DFT results

formula; space group; case; theory; remark; E_surf [J/m²]; expt.
(0001)-oriented dhcp aluminium surface; -; 11.8 Å thin film; r²SCAN; doubtful: it includes the strain energy of another functional's geometry; 0.9; Al (fcc, Fm-3m): mean surface energy = 1.1 J/m²
(100)-oriented tetragonal SnTiSr2O6 surface; I4/m, tetragonal; 11.3 Å thin film; GGA-PBEsol; doubtful: it includes the strain energy of another functional's geometry; 1.2; -
TaPbSe2; P-6m2; (11-20) surface, 5.1 Å film; PET-OMAD-S (machine-learned potential); -; 0.9; -
(010)-oriented monoclinic zirconium oxide surface; -; 5.2 Å thin film; rigid-ion Morse (force field); -; 3.8; ZrO2 (monoclinic, P21/c): mean surface energy = 1.9 J/m² (surface enthalpy, derived from calorimetric data)
L12 La3In; Pm-3m; (111) surface, 11.7 Å film; SevenNet-0 (machine-learned potential); -; 0.5; -
L12 TiPt3; Pm-3m; (111) surface, 9.0 Å film; GGA-PBEsol; -; 2.0; -
alpha-V2O5; Pmmn; (010) surface, 11.6 Å film; PET-MAD-S 1.6 (machine-learned potential); -; 0.7; -
(11-20)-oriented rhombohedral WTiCP surface; R3m, rhombohedral; 7.8 Å thin film; GGA-PBE; doubtful: it includes the strain energy of another functional's geometry; 2.1; -
(010)-oriented orthorhombic NiPdSi surface; Amm2, orthorhombic; 5.6 Å thin film; GGA-PBEsol; -; 1.8; -
NbAs; I41md; (100) surface, 6.9 Å film; r²SCAN; doubtful: it includes the strain energy of another functional's geometry; 2.3; -
Ag; R-3m; (0001) surface, 7.1 Å film; SCC-DFTB (tight binding); -; 1.1; Ag (Fm-3m): mean surface energy = 1.14 J/m²
(110)-oriented L10 NiPd surface; -; 9.4 Å thin film; GGA-PBEsol; -; 2.1; -
Ni3Fe; Pmmn; (100) surface, 8.1 Å film; PET-OMat-S (machine-learned potential); -; 2.1; -
TiGeO4; Cmmm; (100) surface, 9.6 Å film; r2SCAN+rVV10; -; 1.1; -
(10-10)-oriented delta′-niobium(III) nitride surface; -; 10.2 Å thin film; GGA-PBE; doubtful: it includes the strain energy of another functional's geometry; 2.3; -
CaGaGeH; P3m1; (11-20) surface, 4.2 Å film; SevenNet-l3i5 (machine-learned potential); -; 0.7; -